Calculated properties

A C atom (in C6H19N3Sb; bonded to 3 H and N; C-N 1.45 Å; one of 4 alike) of reacted Sb(NMe2)3 (turned into C6H19N3Sb (with H from the slab, on O)) on OH-terminated α-cristobalite SiO2(101) bearing 4.9 single Si–OH groups per square nanometer (adsorbed at a surface density of 0.61 × 10¹⁴ per cm²) was studied in HSE06 ΔSCF on r²SCAN+rVV10 geometries (remark: not checked against measurements; other products may be lower; less sure, as electrons probably drifted into a level that the hole pulls down), where its core-level C 1s binding-energy shift (relative to C bonded to 3 H and N in gaseous Sb(NMe2)3) equals 0.37 eV.